[PET-OMat-S (machine-learned potential)] CoCu intermetallic (P6̄m2), neutral vacant copper site (Vac_Cu), 36-atom host supercell, Cu-rich regime: formation energy E_f = 1.07 eV
[r2SCAN meta-GGA] cristobalite-type BAsO4 (I-4), neutral As-on-B antisite, 30-atom cell, from the pure elements: formation energy E_f = 5.58 eV
[r2SCAN+rVV10] hafnium tantalum selenide HfTaSe₄ (P3̄m1), neutral vacant tantalum site (Vac_Ta), pure-element reservoirs, 24-atom supercell (remark: doubtful: it includes the strain energy of another functional's geometry): formation energy E_f = 3.19 eV
[DFT (PBEsol)] LiHf₂Rh₄In intermetallic (R3̄m), neutral hafnium antisite on the lithium site (Hf_Li), pure-element reservoirs, 32-atom supercell: formation energy E_f = -0.56 eV
[PET-OMat-S (machine-learned potential)] iron vanadium telluride FeVTe₄ (P6̄m2), neutral vacant tellurium site (Va_Te) (next to 3 V), pure-element reservoirs, 24-atom supercell (remark: doubtful: it includes the strain energy of another functional's geometry): formation energy E_f = 1.44 eV
[r2SCAN meta-GGA] magnesium zinc oxide Mg₄ZnO₅ (R3̄m), neutral vacant oxygen site (Vac_O) (site 3 of 3), pure-element reservoirs, 40-atom supercell: formation energy E_f = 7.52 eV
[PBE+D3(BJ)] α-As, neutral vacancy (Vac_As), pure-element reservoirs, 32-atom supercell: formation energy E_f = 1.66 eV
[r2SCAN meta-GGA] In₆PAs₅ (Cm), neutral vacant indium site (Vac_In) (site 3 of 6), pure-element reservoirs, 36-atom supercell: formation energy E_f = 3.91 eV
[DFT (PBE)] niobium vanadium oxide NbVO₅ (Cm), neutral niobium antisite on the vanadium site (Nb_V), pure-element reservoirs, 28-atom supercell (remark: doubtful: it includes the strain energy of another functional's geometry): formation energy E_f = -1.02 eV
[DFT (PBE)] SnSi₅C₆ (P31m), neutral hydrogen at an interstitial site (Hᵢ), pure-element reservoirs, 36-atom supercell: formation energy E_f = 3.18 eV
[SevenNet-l3i5 (machine-learned potential)] cobalt nickel silicide CoNiSi₄ (R3̄m), neutral cobalt antisite on the silicon site (Co_Si) (next to 4 Ni), pure-element reservoirs, 48-atom supercell: formation energy E_f = -0.15 eV
[DFT (PBEsol)] PtPdSi2 (Pmn21), neutral Si vacancy (site 2 of 2), 32-atom cell, from the pure elements (remark: doubtful: it includes the strain energy of another functional's geometry): formation energy E_f = 1.52 eV
[DFT (PBE)] CoAl intermetallic (P4/mmm), neutral vacant cobalt site (Vac_Co), -0.5% biaxial (001) strain, 32-atom supercell, Al-rich conditions: formation energy E_f = 0.03 eV
[PBE+D3] In₂GaAs₂Sb (P3m1), neutral antimony antisite on the gallium site (Sb_Ga) (next to 3 As and 1 Sb), pure-element reservoirs, 36-atom supercell (remark: doubtful: it includes the strain energy of another functional's geometry): formation energy E_f = 1.53 eV
[BLYP] tin germanide Sn₃Ge₅ (P3m1), neutral vacant tin site (Vac_Sn) (next to 4 Sn), 32-atom host supercell, Sn-rich regime (remark: doubtful: it includes the strain energy of another functional's geometry): formation energy E_f = -0.55 eV
[MACE-MPA-0 (machine-learned potential)] SnGe3 (P63mc), neutral Sn interstitial, 32-atom cell, Sn-rich: formation energy E_f = 2.10 eV